crystal, space group, system, theory, remark, result
monoclinic CoFe3B4, "Pm, monoclinic", -, "Meep, on r²SCAN", -, ER of the wire-grid polarizer (WGP) at 365 nm 24.9 dB; 365 nm transmittance as a wire-grid polarizer 65 %
monoclinic AlMn6Si, "C2/m, monoclinic", (31-2) face, r2SCAN, -, γ_surf 1.67 J m-2
monoclinic Mn2BaO4, "P21/m, monoclinic", -, r²SCAN+U, -, ρ_calc 5.29 g/cc; formation energy with respect to competing phases 11 meV per atom
BiScO4, P2/c, no spin, HSE06, -, heat of formation -1.97 eV per atom
ZnAlSbTe, Pmn21, "temperature: 300, mass of: Al, mass: 200.6", "Boltzmann equation in r²SCAN+rVV10, with Al's mass set to 200.6", -, "off-diagonal share of the phonon thermal conductivity at 300 K from r2SCAN Boltzmann transport with one atomic species assigned a different mass 0.52 %; four-phonon contribution to the total scattering rate of heat-carrying phonons at 300 K with one element's mass modified (BTE, r2SCAN) 11.1 %; phonon mean free path at 50% cumulative lattice thermal conductivity at 300 K (BTE, r2SCAN, one element's mass changed) 210.7 nm; r2SCAN phonon thermal conductivity in the a direction at 300 K from Boltzmann transport theory with one element's mass artificially altered 12.07 W/mK; b-axis lattice thermal conductivity at 300 K (BTE, r2SCAN) with the atomic mass of one element changed 9.85 W/mK; r²SCAN Boltzmann transport lattice thermal conductivity κ_lat along c at 300 K with an artificial mass for one element 9.91 W/mK"
orthorhombic HgGdCsTe3, "Cmcm, orthorhombic", "temperature: 300, mass of: Cs, mass: 39.0", "Boltzmann equation in r²SCAN+U, with Cs's mass set to 39", without scattering by spins, "orientation-averaged phonon thermal conductivity at 300 K from the Boltzmann transport equation using r²SCAN+U and a modified mass for one element 0.69 W/mK; lattice thermal conductivity along the most conductive direction at 300 K from the Boltzmann transport equation (r2SCAN+U, atomic mass of one element changed) 1.02 W/mK; lattice thermal conductivity along the least conductive direction at 300 K (BTE, r2SCAN+U, atomic mass of one element modified) 0.29 W/mK; ratio of highest to lowest directional lattice thermal conductivity at 300 K from the Boltzmann transport equation with r2SCAN+U and a modified atomic mass for one element 3.55; directionally averaged lattice thermal conductivity of the isotopically pure crystal at 300 K from the Boltzmann transport equation using r²SCAN+U, with an altered atomic mass for one element 0.69 W/mK; r²SCAN+U phonon BTE thermal conductivity in the a direction at 300 K with a modified mass for one atomic species 1.02 W/mK"
orthorhombic Sn4Pt, "Ccce, orthorhombic", -, r²SCAN+rVV10, -, K_0 76 GPa
Sb2SeS2, Cm, no spin, HSE06+D3, -, heat of formation -0.21 eV per atom
stannite SnBeCu2S4, -, -, Boltzmann equation in r²SCAN, -, mean κ_lat at T = 300 K obtained by solving the phonon Boltzmann equation with r2SCAN force constants 7.12 W/mK; smallest principal value of the lattice thermal conductivity tensor at 300 K from the Boltzmann transport equation with r²SCAN 6.88 W/mK; highest-to-lowest directional ratio of lattice thermal conductivity κ_l at 300 K obtained by solving the BTE with r2SCAN force constants 1.05; mean fractional phonon linewidth at T = 300 K from r²SCAN Boltzmann transport calculations 2.26 %; off-diagonal share of the lattice thermal conductivity at 300 K from r2SCAN Boltzmann transport 1.87 %
trigonal V2Pd4O9, "P-3c1, trigonal", -, r²SCAN+U, -, maximum local magnetic moment 0.96 μB; saturation magnetisation μ_0M_s 0.00 T; magnitude of the spin polarisation P at the Fermi energy 100 %; min(E_non-FM) − E_FM -59 meV per magnetic atom
rhombohedral NiGeO3, "R-3, rhombohedral", -, Boltzmann equation in r²SCAN+U, without scattering by spins, "r2SCAN+U Boltzmann-transport phonon thermal conductivity anisotropy factor (highest/lowest direction) at T = 300 K 1.13; lowest directional κ_L at 300 K (r2SCAN+U, phonon BTE) 16.64 W/mK; average κ_lat (r2SCAN+U, 300 K) 18.1 W/mK"
monoclinic Al8Ni2Li, "P21/c, monoclinic", -, r2SCAN, -, heat of formation -0.31 eV per atom
cubic In3ZnSc4, "Im-3m, cubic", -, r2SCAN, -, r2SCAN resistivity of a square wire of width 8 nm at 300 K 49.2 μΩ cm
tetragonal AgGdSb2, "P4/nmm, tetragonal", -, r2SCAN, -, ρ_calc 8.47 g/cc; formation energy with respect to competing phases -33 meV per atom; cohesion energy 3.70 eV per atom; DOS at the Fermi level 0.26 per eV per atom
hexagonal AuMgLi4, "P6/mmm, hexagonal", (10-13) face, r2SCAN, -, γ_surf 0.64 J m-2
InTi2C MAX phase, -, -, linear response in r²SCAN, -, EPC constant λ 0.134
tetragonal Pd3AgS4, "P42/m, tetragonal", -, r²SCAN+rVV10, -, volume 18.1 A^3/atom
monoclinic Ti2In2O7, "C2/m, monoclinic", -, r2SCAN, with a line 82% as strong at 157 cm⁻¹, position of the strongest Raman peak between 120 and 400 cm⁻¹ 306 cm-1
rhombohedral Bi3AsTe3S3, "R3m, rhombohedral", -, rev-vdW-DF2, -, magnetic moment 0.00 Bohr magnetons per atom
monoclinic Sc6Sb5Te, "C2/m, monoclinic", -, r2SCAN, -, volume 25.4 A^3/atom
rhombohedral NiGeB2O6, "R-3, rhombohedral", -, r²SCAN+DMFT at 600 K with no U on the anions, -, "photon energy at α = 5 × 10⁴ cm⁻¹ for an insulator in DMFT 5.1 eV; solar absorptance α_s of a 200 nm thick film (DMFT) 0.0 %; α_DMFT(λ = 633 nm) 0.0 per μm; DMFT-calculated reflectivity R at λ = 633 nm 10 %; E_g (paramagnetic, DMFT optics) 4.4 eV"
V2InC, P63/mmc, -, G0W0@r²SCAN, -, excited-electron lifetime at 2 eV from one-shot GW 2.69 fs; electron inelastic mean free path λ at 2 eV in the G0W0 approximation 0.5 nm; electron inelastic mean free path λ at 5 eV in the G0W0 approximation 0.5 nm; τ_h at 2 eV (G₀W₀) 5.8 fs; inelastic scattering length of holes at 2 eV in the G0W0 approximation 1.4 nm
orthorhombic NiLaSi2, "Cmcm, orthorhombic", -, r2SCAN, -, magnetic moment 0.00 Bohr magnetons per atom
tetragonal BiCu2Y5, "I4/mcm, tetragonal", (001) face, r2SCAN, -, work function 3.69 eV
rhombohedral LiGe3SbTe5, "R3m, rhombohedral", (11-20) face, r²SCAN+rVV10, -, γ_surf 0.48 J m-2
Hf3SiC2, P63/mmc, -, r2SCAN, -, root-mean-square band velocity at E_F 7.28 10⁵ m/s; plasma frequency along the a axis 5.07 eV; plasma frequency for light polarized along b 5.07 eV; unscreened plasma frequency along c 4.70 eV
trigonal ordered Mg0.8Cd0.2Se, "P3m1, trigonal", -, r²SCAN+rVV10, -, magnetic moment 0.00 Bohr magnetons per atom
TiSnO4, Cmmm, -, "HSE06, of the electrons alone, at long wavelengths", -, linear birefringence 0.244; optical index n 2.182
orthorhombic Cd5Ag5La2, "Pmmm, orthorhombic", -, r2SCAN, -, heat of formation -0.27 eV per atom
chalcopyrite BeSnAs2, I-42d, -, HSE06, -, calculated smallest valence-to-conduction band separation at the same k-point 1.51 eV
Cd(OH)2, P-3m1, -, r2SCAN, -, ion-clamped dielectric constant (r²SCAN) 3.24
monoclinic yttrium disulfide (YS2), "P21/c, monoclinic", -, HSE06, -, magnetic moment 0.00 Bohr magnetons per atom